DFT results

| crystal | space group | system | theory | remark | highest optical phonon frequency at Γ [1/cm] |
|---|---|---|---|---|---|
| RbCa2TaO5 | Immm | - | r²SCAN | without LO-TO splitting | 737 |
| tetragonal PdRuTi4 | P4/mmm, tetragonal | biaxially strained by -3% in the (001) plane | HSE | without LO-TO splitting | 349 |